At the HSE06 hybrid DFT level, Sr substituting for Hf in monoclinic HfO2 in P2_1/c (total magnetic moment 0 μB for q = 0 and 1 μB for q = -1, metastable configuration at q = 0) (remark: one charge is never the lowest (negative U); such values missed their lab check) shows an accepting-mode phonon energy ħΩ for charge state 0, along the 0/-1 configuration coordinate of 43 meV, a Franck–Condon shift dFC in charge state -1, from the geometry of charge state 0 of 4.29 eV, a Huang–Rhys S of the final charge state -1 after a vertical transition at the geometry of charge state 0 of 140 and an accepting-mode phonon energy ħΩ for charge state -1, along the 0/-1 configuration coordinate of 30 meV.
At the r2SCAN meta-GGA level, the O self-interstitial in InGaZnO4 in P2/m (ordered cations, spin moment of 1 μB in the +1 charge state and 0 μB in the 0 charge state) (remark: one charge would lose its carrier to a band; such values missed their lab check) shows an accepting-mode phonon energy ħΩ for charge state +1, along the +1/0 configuration coordinate of 22 meV, a Franck–Condon shift dFC in charge state 0, from the geometry of charge state +1 of 1.13 eV, a Huang–Rhys S of the final charge state 0 after a vertical transition at the geometry of charge state +1 of 30, an accepting-mode phonon energy ħΩ for charge state 0, along the +1/0 configuration coordinate of 33 meV and a FWHM at 0 K of the luminescence from electron capture by a centre of charge +1 of 0.57 eV.
According to HSE06 hybrid DFT, Al substituting for Si in beta-Si3N4 in P6_3/m (N↑ − N↓ equivalent to 1 μB at q = 0 and 0 μB at q = -1) (remark: such values missed their lab check) has an accepting-mode phonon energy ħΩ for charge state 0, along the 0/-1 configuration coordinate of 59 meV, a Franck–Condon shift dFC in charge state -1, from the geometry of charge state 0 of 0.87 eV, a Huang–Rhys S of the final charge state -1 after a vertical transition at the geometry of charge state 0 of 11, an accepting-mode phonon energy ħΩ for charge state -1, along the 0/-1 configuration coordinate of 70 meV and a FWHM at 0 K of the luminescence from electron capture by a centre of charge 0 of 0.65 eV.
At the HSE06 hybrid DFT level, a complex of F at an interstitial site and H at an interstitial site in low quartz (SiO2) (total magnetic moment 1 μB for q = +1 and 0 μB for q = 0, metastable configuration at q = +1) (remark: one charge would lose its carrier to a band; such values missed their lab check) shows an accepting-mode phonon energy ħΩ for charge state +1, along the +1/0 configuration coordinate of 23 meV, a Franck–Condon shift dFC in charge state 0, from the geometry of charge state +1 of 1.24 eV, a Huang–Rhys S of the final charge state 0 after a vertical transition at the geometry of charge state +1 of 30, an accepting-mode phonon energy ħΩ for charge state 0, along the +1/0 configuration coordinate of 33 meV and a FWHM at 0 K of the luminescence from electron capture by a centre of charge +1 of 0.68 eV.